Calculated properties

r2SCAN run on Na2BeSe2 [Ibam], (101) surface finished: surface energy = 0.38 J/m²
r2SCAN run on Sr2Zn3Si [#8] finished: V/N = 22.9 Å³/atom
HSE06 run on BaW2O6 [Cmcm] finished: modulus of elasticity (HSE06) = 218 GPa, shear modulus calculated with the HSE06 hybrid functional = 84 GPa, K = 177.8 GPa
r2SCAN run on BaNiGe3 [#107] finished: V/N = 20.3 Å³/atom
r2SCAN with spin-orbit coupling in second variation run on Ta2FeB2 [P4/mbm] finished: orbital contribution μ_L to the moment of the most magnetic atom in r²SCAN = 0.095 Bohr magnetons
r2SCAN+U run on Ag2Mn3(P2O7)2 [#2] finished: G = 34 GPa, tensile modulus = 92 GPa
r2SCAN run on Ta4Ni2C [#227] finished: density ρ = 14.47 g/cm3, decomposition energy (negative if stable) = -4 meV atom⁻¹, cohesive energy per atom = 7.43 eV per atom, electronic DOS g(E_F) = 0.88 per eV per atom
r2SCAN run on SrRh4Si3 [#123] finished: net magnetic moment μ = 0.00 μB per atom
r2SCAN run on YMnGe [#62] finished: density ρ = 5.99 g/cm3, cohesive energy per atom = 4.45 eV per atom, electronic DOS g(E_F) = 0.50 per eV per atom
HSE06 run on Ga2Si2O7 [#14] finished: net magnetic moment μ = 0.00 μB per atom
HSE06 run on HfPS [Immm] finished: V/N = 17.6 Å³/atom
r2SCAN run on ScCu2Si2 [I4/mmm] finished: V/N = 14.5 Å³/atom
r2SCAN run on Hf3CuSi3 [#12] finished: V/N = 16.1 Å³/atom
DD-RSH-CAM with spin-orbit coupling run on perovskite yttrium scandate finished: computed energy by which the lowest direct gap exceeds the band gap with the DD-RSH-CAM functional = 0.07 eV
HSE06 run on radium fluoride [#225] finished: computed band gap = 7.96 eV
r2SCAN run on Sr2PtH6 [#139] finished: V/N = 13.8 Å³/atom
HSE06 run on HgZn2Se3 [Cc] finished: computed band gap = 1.39 eV
r2SCAN+U run on 4H-barium manganite finished: G = 83 GPa, tensile modulus = 206 GPa
r2SCAN+rVV10 run on Al2BiSb [#122], (1 1 0) face finished: valence band maximum below the vacuum level = 4.79 eV
r2SCAN run on monocalcium aluminate [#5] finished: enthalpy of formation = -3.30 eV per atom; vs experimental value: CaAl2O4 (P21/c): formation enthalpy -2326.3 kJ/mol, or -3.4444 eV/atom (298.15 K)
HSEsol run on CaNbO4 [P-1] finished: computed band gap = 4.78 eV
r2SCAN run on Ag2Al5 [R-3m] finished: net magnetic moment μ = 0.00 μB per atom
r2SCAN+rVV10 run on KTe3O6F [#148] finished: bulk modulus B_0 = 42 GPa
r2SCAN+U run on Nb2MoO6 [#13] finished: G = 90 GPa, tensile modulus = 232 GPa
r2SCAN+rVV10 run on Ti3Zn2Ga [#65] finished: G = 68 GPa, tensile modulus = 171 GPa
r2SCAN run on LiCo5S8 [#216], treated as non-magnetic finished: density ρ = 4.43 g/cm3, cohesive energy per atom = 4.04 eV per atom, electronic DOS g(E_F) = 0.672 per eV per atom
r2SCAN run on double perovskite strontium magnesium tungstate [#87] finished: V/N = 12.4 Å³/atom
r2SCAN+rVV10 run on CaSn4Te5 [#166] finished: bulk modulus B_0 = 46 GPa
PBEsol+DMFT at 600 K run on Ti3CN2 [#71] finished: magnetic-ion contribution to the states at the poorer edge of the DMFT gap (0 if there is no gap or a wide band sets it) = 0.00 %
r2SCAN run on eta2-CuAl [C2/m] finished: density ρ = 5.49 g/cm3, decomposition energy (negative if stable) = -13 meV atom⁻¹, cohesive energy per atom = 3.98 eV per atom, electronic DOS g(E_F) = 0.19 per eV per atom; vs experimental value: density 5.31 g/cm³ (η)
r2SCAN run on Hf3TiN4 [Cmmm] finished: computed band gap = 0.00 eV
r2SCAN run on defect chalcopyrite zinc gallium selenide finished: density ρ = 5.10 g/cm3, decomposition energy (negative if stable) = -26 meV atom⁻¹, cohesive energy per atom = 3.24 eV per atom; vs experimental value: density 5.21 g/cm³ (defect chalcopyrite, structure assignment uncertain)